Simulation summary

Within r2SCAN meta-GGA, a neutral Ga vacancy (site 2 of 3) in GaAlSb2 (Pm) (24-atom cell) is found to have a mean outward relaxation of the nearest neighbours around the defect of -0.180 Å and a maximum host-atom displacement Δr_max of 0.246 Å. Within r2SCAN meta-GGA, a neutral selenium-on-sulfur antisite defect (site 5 of 5) in Zn3Mg3S5Se (P3m1) (periodic cell with 36 atoms) is found to have a mean outward relaxation of the nearest neighbours around the defect of 0.087 Å and a maximum host-atom displacement Δr_max of 0.100 Å. Within DFT (PBE), a neutral tin-on-germanium antisite defect in SnZn2GeO6 (R3) (periodic cell with 40 atoms) is found to have a mean outward relaxation of the nearest neighbours around the defect of 0.115 Å and a maximum host-atom displacement Δr_max of 0.136 Å. A neutral vacancy on the lithium sublattice in LiBr (I4/mmm) (biaxial ε_∥ = +2% on (001), 32 atoms/cell) was studied in DFT (PBE), where its mean outward relaxation of the nearest neighbours around the defect equals 0.097 Å and its maximum host-atom displacement Δr_max equals 0.111 Å. A neutral zirconium-on-germanium antisite defect in ZrGeSi4N8 (C2/m) (periodic cell with 56 atoms) was studied in DFT (PBEsol), where its mean outward relaxation of the nearest neighbours around the defect equals 0.118 Å and its maximum host-atom displacement Δr_max equals 0.143 Å. Within DFT (PBE), a neutral Nb vacancy in Li2TaNbO6 (R3) (40-atom cell) is found to have a mean outward relaxation of the nearest neighbours around the defect of 0.287 Å and a maximum host-atom displacement Δr_max of 0.789 Å. A neutral vacancy on the sulfur sublattice (site 2 of 5) in Zn6S5Se (P3m1) (periodic cell with 36 atoms) was studied in DFT (PBEsol), where its mean outward relaxation of the nearest neighbours around the defect equals -0.262 Å and its maximum host-atom displacement Δr_max equals 0.530 Å. A neutral germanium-on-silicon antisite defect (site 2 of 2) in SnGeSi2O8 (Pm) (periodic cell with 48 atoms) was studied in r2SCAN meta-GGA, where its mean outward relaxation of the nearest neighbours around the defect equals 0.075 Å and its maximum host-atom displacement Δr_max equals 0.087 Å. A neutral vacancy on the selenium sublattice in sulvanite-type TaCu3Se4 (periodic cell with 32 atoms) was studied in r2SCAN meta-GGA, where its mean outward relaxation of the nearest neighbours around the defect equals -0.263 Å and its maximum host-atom displacement Δr_max equals 0.401 Å. Within r2SCAN meta-GGA, a neutral Si-on-Ge antisite in Ge2SiN4 (I-42d) (28-atom cell) is found to have a mean outward relaxation of the nearest neighbours around the defect of -0.092 Å and a maximum host-atom displacement Δr_max of 0.095 Å. A neutral vacancy on the cadmium sublattice (site 2 of 2) in Cd2SeSO8 (Pm) (periodic cell with 24 atoms) was studied in DFT (PBE), where its mean outward relaxation of the nearest neighbours around the defect equals 0.082 Å and its maximum host-atom displacement Δr_max equals 0.240 Å. A neutral vacancy on the boron sublattice (next to 2 B, 3 Fe and 4 Ni) in NiFeB2 (Pmn2_1) (periodic cell with 32 atoms) was studied in DFT (PBE), where its mean outward relaxation of the nearest neighbours around the defect equals -0.007 Å and its maximum host-atom displacement Δr_max equals 0.059 Å.